Relaxed structures from a DFT study of the N-terminated rock-salt TaN(111) / Si-terminated fluorite CoSi2(111) junction

They can include metastable forms and reference structures, such as a clean host or a free molecule. Learned potentials proposed many of the starting structures, and made any amorphous part.

The stack (Co35N52Si70Ta52), relaxed in r2SCAN under constraints:
209
Lattice="11.2426 0 0 -5.6213 9.7364 0 0 0 36" pbc="T T F"
Ta 1.73 0.499 6.5
Ta 9.945 1.248 6.5
Ta 6.919 1.997 6.5
Ta 3.892 2.746 6.5
Ta 0.865 3.495 6.5
Ta -2.162 4.244 6.5
Ta 6.054 4.993 6.5
Ta 3.027 5.742 6.5
Ta 0 6.491 6.5
Ta -3.027 7.24 6.5
Ta 5.189 7.989 6.5
Ta 2.162 8.738 6.5
Ta -0.865 9.487 6.5
N 6.486 0.25 7.764
N 3.459 0.999 7.764
N 0.432 1.748 7.764
N 8.648 2.497 7.764
N 5.621 3.245 7.764
N 2.594 3.994 7.764
N -0.432 4.743 7.764
N 7.783 5.492 7.764
N 4.756 6.241 7.764
N 1.73 6.99 7.764
N -1.297 7.739 7.764
N -4.324 8.488 7.764
N 3.892 9.237 7.764
Ta 0 0 9.028
Ta 8.216 0.749 9.028
Ta 5.189 1.498 9.028
Ta 2.162 2.247 9.028
Ta -0.865 2.996 9.028
Ta 7.351 3.745 9.028
Ta 4.324 4.494 9.028
Ta 1.297 5.243 9.028
Ta -1.73 5.992 9.028
Ta 6.486 6.741 9.028
Ta 3.459 7.49 9.028
Ta 0.432 8.238 9.028
Ta -2.594 8.987 9.028
N 2.098 8.793 10.219
N 1.773 0.439 10.288
N 10.079 1.248 10.281
N 6.778 2.003 10.27
N 3.953 2.74 10.287
N 0.817 3.564 10.287
N -2.123 4.265 10.308
N 5.978 4.927 10.275
N 3.151 5.599 10.339
N -0.099 6.525 10.282
N -2.858 7.31 10.272
N 5.067 8.02 10.292
N -0.869 9.528 10.339
Ta 1.791 6.928 11.307
Ta 8.607 2.407 11.415
Ta 7.727 5.609 11.464
Ta -4.361 8.331 11.489
Ta 0.55 1.748 11.583
Ta 3.727 9.355 11.564
Ta 6.575 0.266 11.689
Ta 3.371 1.138 11.716
Ta 2.59 3.793 11.677
Ta -0.444 4.854 11.696
Ta 4.853 6.28 11.712
Ta 5.636 3.299 11.766
Ta -1.268 7.794 11.78
N 3.35 7.524 12.734
N 5.562 9.722 12.736
N 5.156 1.516 12.799
N -0.897 2.875 12.76
N 7.505 3.834 12.78
N 4.264 4.469 12.816
N 1.429 5.253 12.753
N 0.591 8.16 12.752
N -2.683 8.966 12.815
N -1.93 6.169 12.92
N 8.343 0.914 12.951
N 6.736 6.757 13.023
N 2.751 2.42 13.364
Ta 1.711 0.592 13.945
Ta 0.927 3.347 13.881
Ta 5.144 7.91 13.949
Ta 6.858 2.067 13.977
Ta -1.921 4.33 13.956
Ta 0.023 6.47 13.958
Ta -0.823 9.471 13.973
Ta 5.997 4.981 14.05
Ta 3.119 5.767 14.073
Ta 2.147 8.832 14.098
Ta 9.877 1.317 14.472
Ta -3.044 7.113 14.646
N 0.423 1.723 15.063
Ta 3.833 2.761 15.127
N -0.254 4.658 15.114
N 1.826 7.065 15.128
N -4.443 8.513 15.108
N 3.854 9.26 15.124
N 6.452 0.333 15.18
N 8.686 2.705 15.233
N 4.751 6.29 15.223
N -1.167 7.733 15.194
N 3.389 0.804 15.293
N 5.753 3.277 15.265
N 7.861 5.249 15.329
N 2.369 4.182 15.43
Si 8.222 3.909 16.567
Si 0.838 4.43 16.55
Si 6.401 7.972 16.749
Si 2.292 7.215 16.827
Si 6.33 0.68 16.913
Si 2.805 0.949 16.993
Si -1.164 7.452 16.957
Co -3.271 6.422 17.192
Co 4.607 6.51 17.201
Co 6.287 3.018 17.279
Co 3.011 3.303 17.346
Co 2.755 9.438 17.442
Co 0.786 0.191 17.84
Si 0.972 2.438 17.916
Co 0.553 6.186 17.865
Co -1.108 9.494 17.919
Si -1.429 5.131 17.986
Si 8.15 1.892 18.176
Si 6.275 5.176 18.189
Si 4.577 1.994 18.302
Si 2.748 5.334 18.302
Si 0.841 8.436 18.347
Si -3.062 8.494 18.263
Si 4.605 8.54 18.294
Si -3.011 6.316 19.623
Si -1.093 3.095 19.733
Si 2.75 3.14 19.705
Si 6.43 3.079 19.686
Si 4.595 6.377 19.689
Si 2.737 9.554 19.759
Si 0.916 6.374 20.009
Si -4.758 9.517 19.963
Si -0.98 9.589 20.074
Co 0.803 2.031 20.216
Co -1.043 5.262 20.26
Co 8.331 2.018 20.429
Co 6.43 5.229 20.472
Co -2.873 8.449 20.519
Co 4.571 2.033 20.561
Co 2.762 5.264 20.564
Co 0.901 8.521 20.612
Co 4.606 8.489 20.565
Si 2.679 0.955 21.315
Si 6.492 0.979 21.34
Si 10.203 0.95 21.313
Si 0.842 4.138 21.287
Si 4.608 4.177 21.342
Si 8.338 4.197 21.291
Si -1.025 7.367 21.343
Si 6.471 7.362 21.333
Si 2.767 7.419 21.356
Si 0.842 2.004 22.838
Si 4.59 2.004 22.838
Si 8.337 2.004 22.838
Si -1.031 5.25 22.838
Si 2.716 5.25 22.838
Si 6.464 5.25 22.838
Si -2.905 8.495 22.838
Si 0.842 8.495 22.838
Si 4.59 8.495 22.838
Co 2.716 0.922 23.612
Co 6.464 0.922 23.612
Co 10.211 0.922 23.612
Co 0.842 4.168 23.612
Co 4.59 4.168 23.612
Co 8.337 4.168 23.612
Co -1.031 7.413 23.612
Co 2.716 7.413 23.612
Co 6.464 7.413 23.612
Si -1.031 3.086 24.386
Si 2.716 3.086 24.386
Si 6.464 3.086 24.386
Si -2.905 6.331 24.386
Si 0.842 6.331 24.386
Si 4.59 6.331 24.386
Si -4.779 9.577 24.386
Si -1.031 9.577 24.386
Si 2.716 9.577 24.386
Si 2.716 0.922 25.914
Si 6.464 0.922 25.914
Si 10.211 0.922 25.914
Si 0.842 4.168 25.914
Si 4.59 4.168 25.914
Si 8.337 4.168 25.914
Si -1.031 7.413 25.914
Si 2.716 7.413 25.914
Si 6.464 7.413 25.914
Co -1.031 3.086 26.688
Co 2.716 3.086 26.688
Co 6.464 3.086 26.688
Co -2.905 6.331 26.688
Co 0.842 6.331 26.688
Co 4.59 6.331 26.688
Co -4.779 9.577 26.688
Co -1.031 9.577 26.688
Co 2.716 9.577 26.688
Si 0.842 2.004 27.462
Si 4.59 2.004 27.462
Si 8.337 2.004 27.462
Si -1.031 5.25 27.462
Si 2.716 5.25 27.462
Si 6.464 5.25 27.462
Si -2.905 8.495 27.462
Si 0.842 8.495 27.462
Si 4.59 8.495 27.462

The stack (Co37N52Si74Ta52), relaxed in r2SCAN under constraints:
215
Lattice="11.2426 0 0 -5.6213 9.7364 0 0 0 36" pbc="T T F"
Ta 1.73 0.499 6.5
Ta 9.945 1.248 6.5
Ta 6.919 1.997 6.5
Ta 3.892 2.746 6.5
Ta 0.865 3.495 6.5
Ta -2.162 4.244 6.5
Ta 6.054 4.993 6.5
Ta 3.027 5.742 6.5
Ta 0 6.491 6.5
Ta -3.027 7.24 6.5
Ta 5.189 7.989 6.5
Ta 2.162 8.738 6.5
Ta -0.865 9.487 6.5
N 6.486 0.25 7.764
N 3.459 0.999 7.764
N 0.432 1.748 7.764
N 8.648 2.497 7.764
N 5.621 3.245 7.764
N 2.594 3.994 7.764
N -0.432 4.743 7.764
N 7.783 5.492 7.764
N 4.756 6.241 7.764
N 1.73 6.99 7.764
N -1.297 7.739 7.764
N -4.324 8.488 7.764
N 3.892 9.237 7.764
Ta 0 0 9.028
Ta 8.216 0.749 9.028
Ta 5.189 1.498 9.028
Ta 2.162 2.247 9.028
Ta -0.865 2.996 9.028
Ta 7.351 3.745 9.028
Ta 4.324 4.494 9.028
Ta 1.297 5.243 9.028
Ta -1.73 5.992 9.028
Ta 6.486 6.741 9.028
Ta 3.459 7.49 9.028
Ta 0.432 8.238 9.028
Ta -2.594 8.987 9.028
N 7.032 2.045 10.221
N 5.115 8.064 10.247
N 1.644 0.518 10.331
N 9.973 1.191 10.285
N 3.783 2.849 10.282
N 0.983 3.421 10.268
N -2.269 4.297 10.304
N 6.007 4.975 10.281
N 3.183 5.719 10.299
N -0.165 6.526 10.327
N -2.914 7.27 10.268
N 2.237 8.784 10.328
N -0.904 9.262 10.307
Ta 1.683 6.897 11.347
Ta 6.394 0.343 11.406
Ta 3.555 0.992 11.409
Ta -0.421 4.63 11.428
Ta 5.611 3.129 11.468
Ta 8.7 2.482 11.59
Ta 7.64 5.626 11.574
Ta -4.324 8.352 11.56
Ta 0.343 1.873 11.71
Ta 2.602 4.092 11.721
Ta 4.905 6.384 11.658
Ta 3.98 9.274 11.765
Ta -1.363 7.717 11.875
N 8.119 0.6 12.737
N 2.194 2.173 12.732
N 7.301 3.853 12.735
N 4.565 4.569 12.715
N 0.169 0.056 12.833
N 5.115 1.488 12.792
N 1.125 5.362 12.838
N -1.777 5.841 12.821
N 3.379 7.444 12.789
N 0.527 8.234 12.773
N -1.084 3.194 12.934
N -2.725 9.127 12.851
N 6.593 6.745 13.083
Ta 6.963 2.031 13.809
Ta 3.83 2.91 13.945
Ta 0.776 3.477 13.935
Ta 9.861 1.266 13.983
Ta 3.042 5.626 13.971
Ta -0.88 9.503 14.009
Ta 5.169 8.098 14.058
Ta 1.617 0.622 14.25
Ta -0.14 6.565 14.198
Ta -2.858 7.335 14.23
Ta 2.131 8.522 14.174
Ta 5.96 4.986 14.339
Ta -2.062 4.485 14.388
N 6.617 0.287 15.012
N 5.625 3.141 14.961
N 3.471 1.1 15.1
N 8.479 2.618 15.087
N 2.462 3.922 15.103
N 0.229 1.836 15.243
N 4.702 6.332 15.19
N 3.811 9.209 15.215
N -0.403 4.761 15.342
N 1.746 6.824 15.273
N 7.748 5.572 15.408
N -1.086 8.019 15.441
N -4.27 8.659 15.352
Si 7.012 0.378 16.715
Si 7.775 2.676 16.75
Si 3.664 1.621 16.779
Si 2.19 3.589 16.787
Co 5.629 3.667 16.804
Si 4.914 5.962 16.933
Si -0.143 2.21 16.986
Si 1.678 6.247 17.005
Si 3.631 9.064 17.023
Si 7.439 5.036 17.128
Si -0.674 8.639 17.088
Si -4.15 8.921 17.168
Co 0.109 4.535 17.449
Co 5.376 1.097 18.02
Co 9.093 1.386 17.972
Co 1.723 1.458 17.978
Co 1.403 8.275 18.008
Co 3.38 4.857 18.095
Co 5.18 7.901 18.095
Co -2.315 7.737 18.18
Si -1.814 3.519 18.48
Si -0.288 6.705 18.613
Si 11.016 0.361 18.729
Si 3.425 0.172 18.82
Si 3.253 7.026 18.796
Si 6.958 6.954 18.765
Si 5.095 3.397 18.879
Si 1.612 3.566 19.015
Co -2.64 5.489 19.045
Si 7.305 0.498 19.103
Si -0.224 4.659 20.229
Si 1.604 1.405 20.309
Si 9.144 1.46 20.315
Si 1.534 7.979 20.338
Si 5.312 1.369 20.365
Si 7.112 4.599 20.445
Si 3.413 4.687 20.386
Si -2.188 7.921 20.416
Si 5.291 7.915 20.381
Co 9.118 3.672 20.888
Co -0.307 6.783 20.98
Co 7.224 6.767 21.049
Co 3.449 0.313 21.117
Co 10.97 0.353 21.085
Co 5.299 3.562 21.075
Co 3.399 6.85 21.106
Co 7.228 0.386 21.228
Co 1.553 3.576 21.179
Si -0.335 2.519 21.889
Si 3.441 2.482 21.909
Si 7.236 2.546 21.898
Si -2.153 5.745 21.943
Si 1.552 5.753 21.905
Si 5.294 5.755 21.888
Si -4.056 8.958 21.882
Si -0.292 8.963 21.896
Si 3.47 9.008 21.899
Si 3.438 0.33 23.418
Si 7.185 0.33 23.418
Si 10.933 0.33 23.418
Si 1.564 3.575 23.418
Si 5.311 3.575 23.418
Si 9.059 3.575 23.418
Si -0.31 6.821 23.418
Si 3.438 6.821 23.418
Si 7.185 6.821 23.418
Co -0.31 2.493 24.192
Co 3.438 2.493 24.192
Co 7.185 2.493 24.192
Co -2.184 5.739 24.192
Co 1.564 5.739 24.192
Co 5.311 5.739 24.192
Co -4.057 8.984 24.192
Co -0.31 8.984 24.192
Co 3.438 8.984 24.192
Si 1.564 1.412 24.965
Si 5.311 1.412 24.965
Si 9.059 1.412 24.965
Si -0.31 4.657 24.965
Si 3.438 4.657 24.965
Si 7.185 4.657 24.965
Si -2.184 7.903 24.965
Si 1.564 7.903 24.965
Si 5.311 7.903 24.965
Si -0.31 2.493 26.494
Si 3.438 2.493 26.494
Si 7.185 2.493 26.494
Si -2.184 5.739 26.494
Si 1.564 5.739 26.494
Si 5.311 5.739 26.494
Si -4.057 8.984 26.494
Si -0.31 8.984 26.494
Si 3.438 8.984 26.494
Co 1.564 1.412 27.267
Co 5.311 1.412 27.267
Co 9.059 1.412 27.267
Co -0.31 4.657 27.267
Co 3.438 4.657 27.267
Co 7.185 4.657 27.267
Co -2.184 7.903 27.267
Co 1.564 7.903 27.267
Co 5.311 7.903 27.267
Si 3.438 0.33 28.041
Si 7.185 0.33 28.041
Si 10.933 0.33 28.041
Si 1.564 3.575 28.041
Si 5.311 3.575 28.041
Si 9.059 3.575 28.041
Si -0.31 6.821 28.041
Si 3.438 6.821 28.041
Si 7.185 6.821 28.041

The stack (Co38N52Si76Ta52), relaxed in r2SCAN under constraints:
218
Lattice="11.2426 0 0 -5.6213 9.7364 0 0 0 36" pbc="T T F"
Ta 1.73 0.499 6.5
Ta 9.945 1.248 6.5
Ta 6.919 1.997 6.5
Ta 3.892 2.746 6.5
Ta 0.865 3.495 6.5
Ta -2.162 4.244 6.5
Ta 6.054 4.993 6.5
Ta 3.027 5.742 6.5
Ta 0 6.491 6.5
Ta -3.027 7.24 6.5
Ta 5.189 7.989 6.5
Ta 2.162 8.738 6.5
Ta -0.865 9.487 6.5
N 6.486 0.25 7.764
N 3.459 0.999 7.764
N 0.432 1.748 7.764
N 8.648 2.497 7.764
N 5.621 3.245 7.764
N 2.594 3.994 7.764
N -0.432 4.743 7.764
N 7.783 5.492 7.764
N 4.756 6.241 7.764
N 1.73 6.99 7.764
N -1.297 7.739 7.764
N -4.324 8.488 7.764
N 3.892 9.237 7.764
Ta 0 0 9.028
Ta 8.216 0.749 9.028
Ta 5.189 1.498 9.028
Ta 2.162 2.247 9.028
Ta -0.865 2.996 9.028
Ta 7.351 3.745 9.028
Ta 4.324 4.494 9.028
Ta 1.297 5.243 9.028
Ta -1.73 5.992 9.028
Ta 6.486 6.741 9.028
Ta 3.459 7.49 9.028
Ta 0.432 8.238 9.028
Ta -2.594 8.987 9.028
N 1.651 0.554 10.224
N 10.126 1.298 10.297
N 6.776 2.061 10.256
N 3.929 2.698 10.309
N 0.739 3.407 10.292
N -2.132 4.266 10.319
N 5.975 4.926 10.251
N 3.264 5.802 10.315
N -0.094 6.523 10.287
N -2.898 7.274 10.281
N 5.205 7.94 10.328
N 2.058 8.655 10.302
N -0.797 9.487 10.295
Ta 8.603 2.351 11.421
Ta 2.497 4.057 11.363
Ta 3.824 9.287 11.374
Ta 7.663 5.583 11.486
Ta 1.73 6.751 11.48
Ta -4.238 8.493 11.525
Ta 6.58 0.342 11.644
Ta 3.366 0.855 11.577
Ta 5.635 3.312 11.742
Ta -0.37 4.776 11.688
Ta 0.552 1.7 11.789
Ta 4.919 6.223 11.76
Ta -1.258 7.833 11.754
N 5.075 1.52 12.723
N 7.468 3.793 12.733
N 0.614 8.2 12.698
N 2.372 2.355 12.809
N -0.867 2.828 12.765
N 4.192 4.457 12.773
N -1.836 6.068 12.756
N 3.497 7.486 12.782
N 5.546 9.654 12.829
N 8.417 0.699 12.855
N 1.459 5.2 12.943
N 6.73 6.853 12.961
N -2.65 8.866 12.98
Ta 6.931 1.94 13.913
Ta -1.981 4.247 13.862
Ta 1.788 0.545 14.006
Ta 0.919 3.412 14.045
Ta 6.027 5.046 14.021
Ta -0.004 6.555 13.999
Ta -0.731 9.517 13.974
Ta 2.137 8.725 14.063
Ta 4.031 2.805 14.161
Ta 3.261 5.673 14.215
Ta 5.301 7.919 14.158
Ta 10.06 1.158 14.339
Ta -2.773 7.214 14.389
N 8.702 2.491 14.958
N 6.619 0.283 15.116
N -0.422 4.699 15.121
N 7.876 5.385 15.09
N 1.834 6.969 15.124
N 3.54 1.019 15.162
N 0.517 1.718 15.21
N 5.763 3.282 15.186
N 3.819 9.115 15.229
N -4.236 8.513 15.308
N 2.73 3.934 15.355
N -1.063 7.93 15.358
N 4.856 6.3 15.457
Si 8.704 2.292 16.722
Si 8.03 4.694 16.685
Si -0.431 5.345 16.731
Si 1.508 6.693 16.845
Si 3.501 0.846 16.934
Co -0.322 1.208 16.921
Si 6.121 3.123 16.948
Co 6.897 0.912 17.028
Si -0.553 8.634 16.995
Si -4.367 9.122 17.009
Si 3.371 9.474 16.994
Si 2.964 3.707 17.149
Si 4.924 6.476 17.368
Si -0.38 3.143 17.9
Si -2.319 6.41 17.965
Co 1.82 2.01 18.218
Co 4.573 2.297 18.268
Co 2.918 5.659 18.34
Co 1.323 8.408 18.278
Co -2.478 8.606 18.293
Co 5.058 8.705 18.305
Co 6.781 5.26 18.372
Co -0.512 5.205 18.918
Si 4.806 4.418 19.134
Si 6.832 7.496 19.14
Si 6.599 0.945 19.174
Si -0.231 1.037 19.191
Si 1.528 4.097 19.171
Si 3.256 7.691 19.244
Si -0.536 7.529 19.31
Si 3.252 0.869 19.437
Si 8.636 4.378 19.39
Co -0.88 3.118 20.11
Si 1.39 2.062 20.675
Si 4.93 2.184 20.674
Si 6.786 5.357 20.749
Si 3.091 5.453 20.714
Si -2.503 8.562 20.727
Si 1.266 8.623 20.685
Si 5.024 8.651 20.689
Si 8.619 2.105 20.902
Si -0.715 5.453 21.064
Co 6.809 1.07 21.399
Co 1.192 4.247 21.41
Co -0.602 1.084 21.462
Co 4.909 4.312 21.492
Co 6.849 7.529 21.474
Co 3.133 7.585 21.529
Co 3.146 1.008 21.616
Co 8.68 4.305 21.622
Co -0.612 7.595 21.569
Si 3.08 3.213 22.324
Si 6.772 3.229 22.326
Si 1.272 6.462 22.326
Si 4.979 6.47 22.309
Si -4.401 9.683 22.331
Si 3.11 9.728 22.317
Si -0.652 3.221 22.424
Si -2.553 6.502 22.355
Si -0.593 9.727 22.351
Si 3.09 1.054 23.849
Si 6.837 1.054 23.849
Si 10.585 1.054 23.849
Si 1.216 4.299 23.849
Si 4.963 4.299 23.849
Si 8.711 4.299 23.849
Si -0.658 7.545 23.849
Si 3.09 7.545 23.849
Si 6.837 7.545 23.849
Co -0.658 3.218 24.623
Co 3.09 3.218 24.623
Co 6.837 3.218 24.623
Co -2.532 6.463 24.623
Co 1.216 6.463 24.623
Co 4.963 6.463 24.623
Co -4.405 9.709 24.623
Co -0.658 9.709 24.623
Co 3.09 9.709 24.623
Si 1.216 2.136 25.397
Si 4.963 2.136 25.397
Si 8.711 2.136 25.397
Si -0.658 5.381 25.397
Si 3.09 5.381 25.397
Si 6.837 5.381 25.397
Si -2.532 8.627 25.397
Si 1.216 8.627 25.397
Si 4.963 8.627 25.397
Si -0.658 3.218 26.925
Si 3.09 3.218 26.925
Si 6.837 3.218 26.925
Si -2.532 6.463 26.925
Si 1.216 6.463 26.925
Si 4.963 6.463 26.925
Si -4.405 9.709 26.925
Si -0.658 9.709 26.925
Si 3.09 9.709 26.925
Co 1.216 2.136 27.699
Co 4.963 2.136 27.699
Co 8.711 2.136 27.699
Co -0.658 5.381 27.699
Co 3.09 5.381 27.699
Co 6.837 5.381 27.699
Co -2.532 8.627 27.699
Co 1.216 8.627 27.699
Co 4.963 8.627 27.699
Si 3.09 1.054 28.473
Si 6.837 1.054 28.473
Si 10.585 1.054 28.473
Si 1.216 4.299 28.473
Si 4.963 4.299 28.473
Si 8.711 4.299 28.473
Si -0.658 7.545 28.473
Si 3.09 7.545 28.473
Si 6.837 7.545 28.473

The stack (Co36N52Si72Ta52), relaxed in r2SCAN under constraints:
212
Lattice="11.2426 0 0 -5.6213 9.7364 0 0 0 36" pbc="T T F"
Ta 1.73 0.499 6.5
Ta 9.945 1.248 6.5
Ta 6.919 1.997 6.5
Ta 3.892 2.746 6.5
Ta 0.865 3.495 6.5
Ta -2.162 4.244 6.5
Ta 6.054 4.993 6.5
Ta 3.027 5.742 6.5
Ta 0 6.491 6.5
Ta -3.027 7.24 6.5
Ta 5.189 7.989 6.5
Ta 2.162 8.738 6.5
Ta -0.865 9.487 6.5
N 6.486 0.25 7.764
N 3.459 0.999 7.764
N 0.432 1.748 7.764
N 8.648 2.497 7.764
N 5.621 3.245 7.764
N 2.594 3.994 7.764
N -0.432 4.743 7.764
N 7.783 5.492 7.764
N 4.756 6.241 7.764
N 1.73 6.99 7.764
N -1.297 7.739 7.764
N -4.324 8.488 7.764
N 3.892 9.237 7.764
Ta 0 0 9.028
Ta 8.216 0.749 9.028
Ta 5.189 1.498 9.028
Ta 2.162 2.247 9.028
Ta -0.865 2.996 9.028
Ta 7.351 3.745 9.028
Ta 4.324 4.494 9.028
Ta 1.297 5.243 9.028
Ta -1.73 5.992 9.028
Ta 6.486 6.741 9.028
Ta 3.459 7.49 9.028
Ta 0.432 8.238 9.028
Ta -2.594 8.987 9.028
N -2.186 4.227 10.109
N 9.865 1.108 10.25
N 3.049 5.694 10.243
N 2.189 8.71 10.239
N 1.77 0.455 10.343
N 6.975 1.871 10.277
N 3.801 2.637 10.309
N 0.962 3.609 10.286
N 6.052 5.146 10.276
N 0.101 6.482 10.311
N -3.073 7.314 10.331
N 5.278 8.008 10.299
N -0.987 9.598 10.29
Ta 5.662 3.273 11.301
Ta 0.318 1.847 11.358
Ta 6.425 0.057 11.539
Ta 8.747 2.564 11.459
Ta -0.565 4.716 11.479
Ta 7.89 5.41 11.508
Ta -1.21 7.799 11.536
Ta 4.663 6.318 11.643
Ta 1.922 6.965 11.615
Ta 3.86 9.121 11.62
Ta 2.754 3.999 11.661
Ta -4.281 8.527 11.81
Ta 3.417 0.955 11.854
N 8.227 0.776 12.729
N 5.303 1.543 12.68
N 7.409 3.717 12.727
N 4.519 4.481 12.745
N 1.205 5.201 12.688
N -0.086 0.189 12.807
N 1.968 2.274 12.772
N -0.905 3.022 12.821
N -1.715 5.988 12.83
N 6.526 6.588 12.805
N 0.485 8.135 12.836
N 3.473 7.364 12.983
N -2.35 8.943 12.959
Ta 3.857 2.765 13.95
Ta 5.19 8.017 14.01
Ta 2.261 8.698 14.029
Ta 1.79 0.468 14.075
Ta 6.861 1.982 14.118
Ta -3.08 7.349 14.096
Ta 1.019 3.553 14.166
Ta 0.118 6.542 14.169
Ta 10.034 1.256 14.332
Ta -2.139 4.278 14.301
Ta 5.952 5.039 14.258
N 8.624 2.509 15.009
N 5.669 3.232 15.014
N -0.393 4.767 15.03
N 7.777 5.471 15.03
N 6.576 0.299 15.101
N 0.454 1.837 15.084
N 2.676 4.055 15.069
N 1.754 6.97 15.122
N 3.886 9.26 15.068
N 4.739 6.243 15.152
N -4.35 8.388 15.329
N 3.303 1.177 15.41
N -1.206 7.656 15.428
Ta -0.837 9.607 15.701
Ta 3.048 5.735 16.027
Si -4.476 8.084 17.143
Si 2.93 1.311 17.299
Si -1.005 7.516 17.363
Si 6.733 1.207 17.674
Si 10.443 1.303 17.729
Si 0.994 4.502 17.737
Si 8.501 4.46 17.725
Si 4.861 4.444 17.758
Si 2.985 7.808 17.797
Co 4.804 0.05 18.076
Co 2.93 3.467 18.218
Co 1.057 6.666 18.245
Co 4.928 6.69 18.2
Co 1.121 0.263 18.31
Co -2.913 6.686 18.269
Co 8.582 0.188 18.416
Co 6.661 3.327 18.401
Co -0.847 3.464 18.398
Si 4.739 2.227 18.988
Si -0.899 5.648 19.042
Si -2.691 8.841 18.999
Si 4.906 8.854 19.032
Si 8.564 2.335 19.129
Si 1.064 2.386 19.074
Si 6.646 5.484 19.14
Si 2.965 5.611 19.101
Si 1.047 8.819 19.062
Si 4.794 0.136 20.507
Si 1.081 0.194 20.588
Si -0.809 3.428 20.65
Si 2.935 3.419 20.552
Si -2.727 6.671 20.576
Si 1.046 6.67 20.564
Si 4.829 6.676 20.56
Si 8.559 0.169 20.658
Si 6.674 3.392 20.655
Co 4.778 2.296 21.312
Co -0.83 5.618 21.342
Co 2.943 5.595 21.347
Co -2.685 8.821 21.339
Co 4.833 8.819 21.349
Co 8.561 2.336 21.409
Co 1.079 2.358 21.374
Co 6.659 5.565 21.394
Co 1.048 8.823 21.353
Si 2.928 1.236 22.126
Si 6.66 1.245 22.123
Si 10.452 1.246 22.123
Si 1.059 4.531 22.116
Si 4.785 4.467 22.121
Si 8.556 4.514 22.128
Si 2.938 7.748 22.117
Si 6.691 7.739 22.127
Si -0.822 7.759 22.126
Si 1.05 2.326 23.657
Si 4.797 2.326 23.657
Si 8.545 2.326 23.657
Si -0.824 5.572 23.657
Si 2.924 5.572 23.657
Si 6.671 5.572 23.657
Si -2.698 8.817 23.657
Si 1.05 8.817 23.657
Si 4.797 8.817 23.657
Co 2.924 1.245 24.431
Co 6.671 1.245 24.431
Co 10.418 1.245 24.431
Co 1.05 4.49 24.431
Co 4.797 4.49 24.431
Co 8.544 4.49 24.431
Co -0.824 7.735 24.431
Co 2.924 7.735 24.431
Co 6.671 7.735 24.431
Si 1.05 0.163 25.204
Si 4.797 0.163 25.204
Si 8.545 0.163 25.204
Si -0.824 3.408 25.204
Si 2.924 3.408 25.204
Si 6.671 3.408 25.204
Si -2.698 6.654 25.204
Si 1.05 6.654 25.204
Si 4.797 6.654 25.204
Si 2.924 1.245 26.733
Si 6.671 1.245 26.733
Si 10.418 1.245 26.733
Si 1.05 4.49 26.733
Si 4.797 4.49 26.733
Si 8.544 4.49 26.733
Si -0.824 7.735 26.733
Si 2.924 7.735 26.733
Si 6.671 7.735 26.733
Co 1.05 0.163 27.506
Co 4.797 0.163 27.506
Co 8.545 0.163 27.506
Co -0.824 3.408 27.506
Co 2.924 3.408 27.506
Co 6.671 3.408 27.506
Co -2.698 6.654 27.506
Co 1.05 6.654 27.506
Co 4.797 6.654 27.506
Si 1.05 2.326 28.28
Si 4.797 2.326 28.28
Si 8.545 2.326 28.28
Si -0.824 5.572 28.28
Si 2.924 5.572 28.28
Si 6.671 5.572 28.28
Si -2.698 8.817 28.28
Si 1.05 8.817 28.28
Si 4.797 8.817 28.28
